MoTe2(0001) (P63/mmc)/PbSe(100) (Fm-3m) junction, fit 2 by r²SCAN+rVV10 -> work of separation 0.403 J/m², shortest distance across 3.78 Å, interface dipole 0.0321 eV